DFT results

* Ag [No. 225], Cl substitutional (ClAg): r2SCAN meta-GGA (remark: not checked against measurements) formation energy relative to that of Cl's most stable site 0.00 eV
* gas-phase dissociation SiMe2Et⁺ → SiMe2⁺ + C2H5: ωB97M-V//ωB97X-D3(BJ) (remark: not checked against measurements) dissociation energy at 0 K 4.15 eV
* F-terminated Ge(111) (one F per surface Ge atom), etch step (*Ge)2GeF2 + HF(g) → (*Ge)GeF3 + *GeH (HF breaking the Ge-Ge back bond; once the site has reacted with 1 F2), 1.25 nm² surface cell: r2SCAN+rVV10 (remark: an adsorbed atom starts beneath the surface) zero-point correction to the adsorption energy before reaction 0.07 eV
* Al5 cluster adsorbed on clean GaAs(110), unreacted with the surface: r2SCAN+rVV10 (remark: this method missed its lab check; the flat form isn't level) energy of the heaped or upright form less the flat-lying form 0.74 eV
* the reaction Cu(cod)* + O* → Cu* + cyclo[CH(O)CH2CH2CHCHCH2CH2CH]* on Cu(111), cod: 1,5-cyclooctadiene: harmonic transition-state theory on rev-vdW-DF2 (remark: this method missed its lab check on barriers; the saddle is only one stage's, and another may be higher; the barrier may be too low, as DFT didn't follow the whole path; DFT didn't follow the whole path) log10 of the forward rate constant in s⁻¹ (200 °C, per site at unit coverages) -1.4, log10 of the forward rate constant in s⁻¹ (300 °C, per site at unit coverages) 0.9, log10 of the forward rate constant in s⁻¹ (400 °C, per site at unit coverages) 2.5, log10 of the backward rate constant in s⁻¹ (300 °C, per site at unit coverages) 9.2
* a free-standing (110) film of 4 cation layers cut from polar orthorhombic (Pmn21) HfO2, indexed on a 3.4 × 5.1 × 3.8 Å cell, bare: one-shot HSE06 on r2SCAN+rVV10 orbitals and geometries (remark: this method missed its lab check; the k-mesh can miss a band edge) ionisation energy (from the bulk band edge, mean of both faces) 7.93 eV
* amorphous InGaZnO_x (In/Ga/Zn molar ratio 5/1/6), O atom (bonded to 3 In and 1 Zn at 2.02 to 2.23 Å), quenched, defect-free, sample ID 1: HSE06 on r2SCAN geometries (remark: such values missed their lab check; a learned potential made the glass) quadrupole coupling C_Q of ¹⁷O 2.31 MHz
* GaN [P63mc], ordered alloy with Sc on 1 of 6 Ga sites, wurtzite structure, neutral Ga5ScN6 cell of symmetry P31m, in tension along [0001], other stresses relaxed: r2SCAN meta-GGA volume change (at 1% tensile strain) 0.5 %, volume change (at 2.5% tensile strain) 1.3 %, volume change (at 5% tensile strain) 2.7 %, volume change (at 7.5% tensile strain) 4.3 %, volume change (at 10% tensile strain) 6.0 %, volume change (at 12.5% tensile strain) 8.0 %
* the gas-phase dissociative ionization e⁻ + SnH2(C2H4) → SnH(C2H4)⁺ + H + 2 e⁻: CCSD(T)//ωB97X-D3(BJ) (remark: not checked against measurements) thermochemical threshold energy at 0 K 9.21 eV
* gaseous CF3CFCCCF3: ωB97M-V//ωB97X-D3(BJ) (remark: not checked against measurements) adiabatic ionization energy 9.28 eV
* the reaction SiI2OCH3* → CH3O* + SiI2* on Si-terminated TaSi2(10-12): RPBE//rev-vdW-DF2 activation barrier from the adsorbed reactant 0.10 eV
* process Si₃Cl₈(g) + e⁻ → SiCl₃SiClSiCl₃⁺(g, rearranged) + Cl(g) + 2e⁻, parent molecule: octachlorotrisilane: r2SCAN-D4//ωB97X-D3(BJ) (remark: not checked against measurements) thermochemical threshold energy at 0 K 11.91 eV
* reduced-density amorphous InGaZnO₄ (ρ = 5.24 g cm⁻³), O atom (bonded to 2 Ga and 1 Zn; 3.04 Å from the defect) at an O vacancy holding one H (charge -1; as H on metal; the missing O was bonded to 1 In, 1 Ga and 1 Zn; nearest metals Zn at 1.5 Å, Ga at 1.9 Å, In at 2.2 Å, Zn at 2.7 Å and In at 3.1 Å): LAK on r2SCAN geometries (remark: such values missed their lab check; a learned potential made the glass; metals trap two of the electrons, and in HSE06 such forms are almost never as stable as charge +1) quadrupole coupling C_Q of ¹⁷O 4.82 MHz
* gas-phase reaction ZnMe(CF3) → Zn(CF3) + Me: CCSD(T)//PBE0-D3(BJ) (remark: the same calculation in ωB97M-V missed its lab check) bond dissociation enthalpy at 298 K 323.5 kJ/mol
* β-Si₃N₄(0001) surface with OH and NH densities of 6.0 and 6.0 nm⁻², respectively, reaction O-H* + Mo(NtBu)2(NMe2)2 → O-Mo(NtBu)(NHtBu)(NMe2)2* (Mo(NtBu)2(NMe2)2 = bis(tert-butylimido)bis(dimethylamido)molybdenum), 1.50 nm² supercell: optB88-vdW//r2SCAN+rVV10 (remark: not checked against measurements; the slab has a lower form) reaction energy (from the separated reactants to the adsorbed products) -1.41 eV
* intermediate species in Mo–O bond rupture via H₂SO₄ attack on MoO₂(OH)-OMoO₂OH (a molecular model of MoO₃) in aqueous medium, 3 further explicit waters, etchant at 1 mol/L, its parts already together, a path on which the metal first binds the new group; at this point: with the bond whole and a new group other than water on the metal: ωB97M-V/SMD//B3LYP-D4 Mo-O Wiberg bond order (bond to the leaving group) 0.71, intrinsic atomic orbital charge on the central Mo 1.87 e, intrinsic atomic orbital charge on the leaving O -0.77 e
* gas-phase dissociative electron attachment e⁻ + SnEt4 → SnEt3⁻ + C2H5: PBE0-D3(BJ)//ωB97X-D3(BJ) (remark: not checked against measurements) thermochemical threshold energy at 0 K 1.13 eV
* cubic Y₂O₃, P on the O site (PO): DD-RSH-CAM (remark: a further charge may be stable; this method missed its lab check) highest stable charge 5 e, lowest stable charge -1 e
* La replacing a host Hf atom at the head-to-tail 90° domain wall lying in the (011) plane of orthorhombic HfO₂ (Pca2_1, No. 29), b–c exchange twin via (a,c,b), q = -1, defect at x = 0.5, y = 0.5, z = 0 in the non-polar parent cell, areal defect density on the wall 1/(74 Å²): PBEsol on r2SCAN+rVV10 geometries (remark: not checked against measurements; the two domains differ here, though by symmetry they shouldn't; the periodic cell distorts the wall's potential step; the wall slides freely from some places; uncorrected for its images' field, which can attract the wall) binding energy to the wall (positive if they attract) 0.378 eV
* clean Mo(110), reaction MoOCl4 → MoOCl3* + Cl* at a full inhibitor layer of butanal (bound by butanal → C4H7O* + ½ H2; 5.9 per nm²), 10 Pa gas pressure, 1.54 nm² cell: transition-state theory on rev-vdW-DF2//r2SCAN+rVV10 (remark: not checked against measurements; an unconfirmed saddle; each molecule is taken to wait as the bound ion; the adsorbed precursor is ionized, so this holds only at about one per cell; the inhibitors move aside, over an unknown barrier; the product can fall back, so it assumes a further step that takes 1 s; with estimated vibrations) log10 of the net rate per site in s⁻¹, ignoring competing reactions (250 °C) -10.0, log10 of the net rate per site in s⁻¹, ignoring competing reactions (400 °C) -9.2, log10 of the net rate per site in s⁻¹, ignoring competing reactions (550 °C) -10.0
* amorphous In-Ga-Zn oxide (In:Ga:Zn = 1:2:1), Ga atom (neighbours O at 1.84, 1.87, 2.02 and 2.08 Å; H at 1.60 Å; nearest metal Ga at 3.08 Å; 1.6 Å from the defect) at interstitial H (charge -1; as H on metal; nearest metals Ga at 1.6 Å, Ga at 2.4 Å, Ga at 2.7 Å, Ga at 2.8 Å and Zn at 3.4 Å): r2SCAN ΔSCF (remark: not checked against measurements; a learned potential made the glass; usually not the lowest form at this charge; without the cell's charged background, about 0.2 eV higher per unit of positive charge) core-level Ga 2p binding-energy shift (relative to its element's mean in the defect-free film) -0.51 eV
* amorphous Ta₂O₅ surface with an OH density of 4.7 nm⁻², reaction [C5H7O2]* + Hf(NMe2)4 → NMe2* + [C5H7O2]Hf(NMe2)3* (Hf(NMe2)4 = tetrakis(dimethylamido)hafnium) at a full inhibitor layer of acetylacetone (enol) (bound by Hacac + OH* → C5H7O2* + H2O; 3.1 per nm²), 10 Pa gas pressure, 1.27 nm² cell: transition-state theory on optB88-vdW//r2SCAN+rVV10 (remark: not checked against measurements; an unconfirmed saddle; one patch of a glass that a learned potential made; the slab has a lower form; with estimated vibrations) log10 of the rate constant of the reaction from the adsorbed state in s⁻¹ (250 °C) -10.4
* bare Rh(111), S atom (bonded to 3 Rh of the surface) of reacted COS (split into CO (on Rh) and S (on Rh)), coverage 1.01 per nm²: r2SCAN+rVV10 (remark: other products may be lower) shortest bond length S-Rh (to the surface) 2.24 Å, longest bond length S-Rh (to the surface) 2.25 Å, height above the adsorbate-free surface's top heavy atom 1.7 Å
* N-substituted 2H-WS₂ (P63/mmc, 2.08% of S replaced, N_N = 7.7×10²⁰ cm⁻³), bulk layered structure, periodically repeated neutral impurities, r2SCAN+rVV10 lattice of the pure host, spin-orbit coupling not included: HSE06 on r2SCAN+rVV10 geometries (remark: not checked against measurements; its carriers are neither clearly free nor bound) shift on doping of the lowest level into which the conduction band edge splits 0.021 eV, spectral weight of the lowest level into which the conduction band edge splits 49 %, shift on doping of the second-lowest level into which the conduction band edge splits 0.078 eV, spectral weight of the second-lowest level into which the conduction band edge splits 27 %, shift on doping of the third-lowest level into which the conduction band edge splits 0.152 eV, spectral weight of the third-lowest level into which the conduction band edge splits 10 %
* rutile cell of 8 TiO₂ formula units in which 1 Mg and 1 W occupy Ti sites, lowest-energy arrangement identified, zero stress, space group P1, ideal rutile cell setting with a ≤ b: DFT-LDA (remark: not checked against measurements; undoped rutile TiO2 comes out much too soft; includes local shifts around the defects) mean polar displacement of Ti along a 0.009 Å, mean polar displacement of Ti along b 0.007 Å, mean polar displacement of Ti along c 0.063 Å
* 2,2,6,6-tetramethyl-3,5-heptanedione (enol) adsorbed on amorphous SiO2 with 4.1 OH per nm², coverage 0.34 per nm², intact: HSE06-D3//r2SCAN+rVV10 (remark: the same calculation in r2SCAN+rVV10 missed its lab check; one small patch, and a learned potential made the glass; the surface is metastable, as it has a lower form) adsorption energy (negative if bound) -1.34 eV
* reactant complex of the gas-phase abstraction Ru(CH3)Cp(CO)2 + OH → Ru(CH2)Cp(CO)2 + H2O, S = 1/2: ωB97X-D3(BJ) entropy at 298 K and 1 bar relative to the separated reactants -112.4 J/(mol K), total Hirshfeld charge on the first reactant's atoms 0.04 e, net spin population on the first reactant's atoms 0.04
* gaseous Cu(hfac)2(PH3), hfac: hexafluoroacetylacetonato: PBE0-D3(BJ) Cu-O distance (centre to ligand) 1.933 Å, Cu-P distance (centre to ligand) 2.787 Å, intrinsic atomic orbital charge on the central Cu 1.30 e, Bader charge on the central Cu 1.26 e
* the gas-phase ligand exchange IrF6 + SiH3N(CH3)2 → Ir(N(CH3)2)F5 + SiH3F: transition-state theory with Eckart tunneling on ωB97M-V//ωB97X-D3(BJ) (remark: not checked against measurements; in ωB97M-V at 300 °C it's limited by collisions, so only an upper bound; needs a change of spin, so may be far slower; overstated, as the saddle lies below the reactants; strong spin-orbit coupling is left out) log10 of the rate constant in cm³ molecule⁻¹ s⁻¹ (100 °C, quartet path, high-pressure limit) -9.5, log10 of the rate constant in cm³ molecule⁻¹ s⁻¹ (200 °C, quartet path, high-pressure limit) -9.5, log10 of the rate constant in cm³ molecule⁻¹ s⁻¹ (300 °C, quartet path, high-pressure limit) -9.5, log10 of the rate constant in cm³ molecule⁻¹ s⁻¹ (400 °C, quartet path, high-pressure limit) -9.4
* 2H-phase MoSe₂ (P63/mmc) with 12.5% substitution of V for Mo (dopant density 2.0×10²¹ cm⁻³), bulk layered structure, periodically repeated neutral impurities, r2SCAN+rVV10 lattice of the pure host, spin-orbit coupling not included: TASK on r2SCAN+rVV10 geometries (remark: not checked against measurements; the sampled k-points may miss some valleys) Fermi level below the valence band edge (undoped host with as many holes in jellium) 0.479 eV
* interstitial H in a W(110)/m-HfO₂(010)/W(110) stack, 2.0 Å from the outermost electrode layer at interface 1, areal density 9.4×10¹³ cm⁻²: DFT (PBEsol) (remark: one site in one model; not checked against measurements) formation energy at the electrode's Fermi level (against H2 molecules) -0.93 eV
* F⁻-promoted hydrolytic rupture of the silicon–silicon bond in a Si(OH)₃-SiH₃ cluster representing silicon in aqueous medium, extra explicit waters: 3, etchant: 1 M, mechanism: associative: DLPNO-CCSD(T)/CBS//B3LYP-D4 plus ωB97M-V/SMD solvation (remark: this method missed its lab check) Gibbs energy barrier at 25 °C (largest rise from the reactants or any minimum reached first) 82.0 kJ/mol, log10 of the Eyring rate per bond in s⁻¹ (25 °C, 1 mol/L of etchant) -1.6